{"formula": "lead", "sg": "Im-3m", "xc": "r2SCAN", "density of states within about 0.2 eV of the Fermi level [states/eV per atom]": 0.565, "mean Fermi velocity [10⁵ m/s]": 13.81}
{"formula": "TaVC2", "sg": "P-6m2", "xc": "MS2", "density of states within about 0.2 eV of the Fermi level [states/eV per atom]": 0.561, "mean Fermi velocity [10⁵ m/s]": 4.491}
{"formula": "Al2BSb3", "sg": "P3m1", "xc": "BLYP", "density of states within about 0.2 eV of the Fermi level [states/eV per atom]": 0.044}
{"formula": "fluorite-type cobalt disilicide", "xc": "r2SCAN", "density of states within about 0.2 eV of the Fermi level [states/eV per atom]": 0.321, "mean Fermi velocity [10⁵ m/s]": 7.895}
{"formula": "rocksalt lanthanum monosulfide", "case": "ε_biax = +3% in the (001) plane, all other strains zero", "xc": "PBEsol", "density of states within about 0.2 eV of the Fermi level [states/eV per atom]": 0.607, "mean Fermi velocity [10⁵ m/s]": 6.556, "Drude plasma energy (mean over directions) [eV]": 5.551, "Drude plasma energy (in the basal plane) [eV]": 5.448, "Drude plasma energy (along c) [eV]": 5.752, "resistivity times mean free path, ρλ (mean over directions) [10⁻¹⁶ Ω m²]": 11.57}
{"formula": "AlB2-type zirconium diboride", "case": "at p = 5 GPa", "xc": "r2SCAN", "density of states within about 0.2 eV of the Fermi level [states/eV per atom]": 0.093, "Drude plasma energy (mean over directions) [eV]": 4.621, "Drude plasma energy (in the basal plane) [eV]": 4.688, "Drude plasma energy (along c) [eV]": 4.482, "resistivity times mean free path, ρλ (mean over directions) [10⁻¹⁶ Ω m²]": 22.41, "resistivity times mean free path, ρλ (in the basal plane) [10⁻¹⁶ Ω m²]": 21.78}
{"formula": "AlNb2C MAX phase", "case": "at p = 2 GPa", "xc": "revPBE", "density of states within about 0.2 eV of the Fermi level [states/eV per atom]": 0.388}
{"formula": "TiWC", "sg": "P3m1", "xc": "LDA", "density of states within about 0.2 eV of the Fermi level [states/eV per atom]": 0.365, "mean Fermi velocity [10⁵ m/s]": 2.190}
{"formula": "VTa2N3", "sg": "P-6m2", "xc": "PBEsol", "density of states within about 0.2 eV of the Fermi level [states/eV per atom]": 0.080, "shear modulus (Hill average) [GPa]": 253.1, "Young's modulus (Hill average) [GPa]": 613.2, "elastic constant C11 [GPa]": 654.3, "elastic constant C12 [GPa]": 202.5, "elastic constant C13 [GPa]": 152.7}
{"formula": "TaGeC2", "sg": "R3m", "xc": "optB88-vdW", "density of states within about 0.2 eV of the Fermi level [states/eV per atom]": 0.333, "mean Fermi velocity [10⁵ m/s]": 4.558}
{"formula": "TiWGe", "sg": "R3m", "xc": "PBEsol", "density of states within about 0.2 eV of the Fermi level [states/eV per atom]": 1.016, "mean Fermi velocity [10⁵ m/s]": 2.985}
{"formula": "AlCoRhTi", "sg": "P4mm", "xc": "r2SCAN", "density of states within about 0.2 eV of the Fermi level [states/eV per atom]": 0.584, "mean Fermi velocity [10⁵ m/s]": 2.900, "Drude plasma energy (mean over directions) [eV]": 3.370, "Drude plasma energy (in the basal plane) [eV]": 3.836, "Drude plasma energy (along c) [eV]": 2.156, "resistivity times mean free path, ρλ (mean over directions) [10⁻¹⁶ Ω m²]": 14.60}
{"formula": "HfZrC2", "sg": "P-6m2", "xc": "PBEsol", "density of states within about 0.2 eV of the Fermi level [states/eV per atom]": 0.140, "shear modulus (Hill average) [GPa]": 150.6, "Young's modulus (Hill average) [GPa]": 374.6, "elastic constant C11 [GPa]": 433.7, "elastic constant C12 [GPa]": 130.0, "elastic constant C13 [GPa]": 178.1}
{"formula": "Zn2Li5", "sg": "R-3m", "case": "cell parameters taken from Li5Sn2", "xc": "r2SCAN", "density of states within about 0.2 eV of the Fermi level [states/eV per atom]": 0.438}
{"formula": "MoTiN", "sg": "I41md", "case": "cell parameters taken from TiMoC", "xc": "LDA", "density of states within about 0.2 eV of the Fermi level [states/eV per atom]": 0.875}
{"formula": "TaW3", "sg": "Pm-3m", "case": "on the lattice of TaCo3", "xc": "PBE", "density of states within about 0.2 eV of the Fermi level [states/eV per atom]": 0.859, "mean Fermi velocity [10⁵ m/s]": 5.414}
{"formula": "IrAl3", "sg": "P63/mmc", "xc": "RPBE", "density of states within about 0.2 eV of the Fermi level [states/eV per atom]": 0.239}
{"formula": "Zn2Ta", "sg": "Fd-3m", "xc": "PBE", "density of states within about 0.2 eV of the Fermi level [states/eV per atom]": 0.402}
{"formula": "CaGaSnH", "sg": "P3m1", "case": "on the lattice of CaGaGeH", "xc": "WC", "density of states within about 0.2 eV of the Fermi level [states/eV per atom]": 0.026}
{"formula": "A15 niobium-tin", "case": "+1.5% biaxial strain parallel to (001)", "xc": "LDA", "density of states within about 0.2 eV of the Fermi level [states/eV per atom]": 1.310}
{"formula": "KRh2P2", "sg": "I4/mmm", "xc": "LDA", "density of states within about 0.2 eV of the Fermi level [states/eV per atom]": 0.284}
{"formula": "body-centered cubic potassium", "case": "-1.6% biaxial strain parallel to (110)", "xc": "r2SCAN", "density of states within about 0.2 eV of the Fermi level [states/eV per atom]": 0.700, "mean Fermi velocity [10⁵ m/s]": 8.959, "Drude plasma energy (mean over directions) [eV]": 4.269, "resistivity times mean free path, ρλ (mean over directions) [10⁻¹⁶ Ω m²]": 22.68, "energy relative to the unstrained cell [meV/atom]": 0.699, "mean in-plane stress, positive in tension [GPa]": -0.101, "observed": "unstrained K (bcc, Im-3m): plasma energy = 3.72 eV (optical)"}
{"formula": "epsilon-tantalum nitride", "sg": "P-62m", "case": "at p = 9 GPa", "xc": "r2SCAN", "density of states within about 0.2 eV of the Fermi level [states/eV per atom]": 0.082, "Drude plasma energy (mean over directions) [eV]": 3.299, "Drude plasma energy (in the basal plane) [eV]": 3.315, "Drude plasma energy (along c) [eV]": 3.266, "resistivity times mean free path, ρλ (mean over directions) [10⁻¹⁶ Ω m²]": 35.80, "resistivity times mean free path, ρλ (in the basal plane) [10⁻¹⁶ Ω m²]": 34.47}
{"formula": "Al2InP2Sb", "sg": "P3m1", "xc": "PBEsol", "density of states within about 0.2 eV of the Fermi level [states/eV per atom]": 0.156, "shear modulus (Hill average) [GPa]": 25.87, "Young's modulus (Hill average) [GPa]": 68.17, "elastic constant C11 [GPa]": 95.56, "elastic constant C12 [GPa]": 41.90, "elastic constant C13 [GPa]": 40.82}